Simulation summary

Calculations on a C atom (bonded to 3 C, and to Hf of the surface) of intact adsorbed Ru(EtCp)2 on clean monoclinic HfO2(001) surface (coverage 0.95 per nm²) with r2SCAN ΔSCF on r2SCAN+rVV10 geometries (remark: not checked against measurements; the surface is metastable, as it has a lower form; partly dissociated, with a bond stretched by over 18%; a bond of the surface opens) yield an initial-state part of the C 1s shift (relative to C bonded to 3 C and Ru in gaseous Ru(EtCp)2) of 1.14 eV.
Calculations on a C atom (bonded to H and 2 C; C-C 1.37 to 1.43 Å) of intact adsorbed Ru(EtCp)2 on buckled-dimer Si0.5Ge0.5(100)p(2×2) surface without adsorbates (coverage 0.82 per nm²) with r2SCAN ΔSCF on r2SCAN+rVV10 geometries (remark: not checked against measurements; one random arrangement of the alloy; partly dissociated, with a bond stretched by over 18%) yield an initial-state part of the C 1s shift (relative to C bonded to H, 2 C and Ru in gaseous Ru(EtCp)2, 1.43, 1.43 and 2.18 Å from its heavy neighbours) of 0.79 eV.
With r2SCAN ΔSCF on r2SCAN+rVV10 geometries, we obtain for a C atom (bonded to O and 2 C) of intact adsorbed hexafluoroacetylacetone (enol) on bare MgO(100) (coverage 0.71 per nm²) (remark: not checked against measurements; at best metastable, as a reacted form is lower; a bond of the surface opens) an initial-state part of the C 1s shift (relative to C bonded to O and 2 C in gaseous Hhfac, 1.31, 1.36 and 1.52 Å from its heavy neighbours) of -2.15 eV.
With r2SCAN ΔSCF on r2SCAN+rVV10 geometries, we obtain for a C atom (bonded to 3 H and O) of intact adsorbed MeOH on hydroxylated hexagonal La2O3(0001), with 10.0 OH per nm² (coverage 0.83 per nm²) (remark: not checked against measurements; one of several forms of this termination; the surface is metastable, as it has a lower form; a bond of the surface opens) an initial-state part of the C 1s shift (relative to C bonded to 3 H and O in gaseous MeOH) of -0.46 eV.
Calculations on a C atom (bonded to O, and to Zr of the surface) of intact adsorbed CO on clean monoclinic ZrO2(-111) surface (coverage 0.75 per nm²) with r2SCAN ΔSCF on r2SCAN+rVV10 geometries (remark: not checked against measurements) yield an initial-state part of the C 1s shift (relative to C bonded to O in gaseous CO) of 0.97 eV.
Calculations on a C atom (bonded to 2 H, C and S) of intact adsorbed EtSH on clean 4H-SiC (11-20) (coverage 0.93 per nm²) with r2SCAN ΔSCF on r2SCAN+rVV10 geometries (remark: its lab check passed, but had no case like this; at best metastable, as a reacted form is lower) yield an initial-state part of the C 1s shift (relative to the substrate's own line) of 2.28 eV.
Calculations on a C atom (bonded to 2 H and 2 C; one of 2 alike) of intact adsorbed tricarbonyl(1,3-cyclohexadiene)ruthenium on uncovered (111) face of copper (coverage 1.14 per nm²) with r2SCAN ΔSCF on r2SCAN+rVV10 geometries (remark: not checked against measurements; partly dissociated, with a bond stretched by over 18%; at best metastable, as a reacted form is lower) yield an initial-state part of the C 1s shift (relative to C bonded to 2 H and 2 C in gaseous Ru(chd)(CO)3, after adding the adsorbate-free surface's work function) of 0.80 eV.